formula & system & theory & remark & A(¹¹⁹Sn) principal value (smallest in magnitude) [MHz] & ¹¹⁹Sn hyperfine A-tensor eigenvalue with the second-largest absolute value [MHz] & A(¹¹⁹Sn) principal value (largest in magnitude) [MHz] \\
\hline
rutile stannic oxide & Cu at the Sn position, charge 0, spin 3/2, about C2v symmetry, nucleus: Sn with 6 O at 2.05 to 2.08 Å, 3.69 Å from the atom with the most spin, mean of 4 alike & HSE06 hybrid DFT & the ground state is unsure; the isotropic part lacks core polarization & 13.8 & 18.3 & 18.9 \\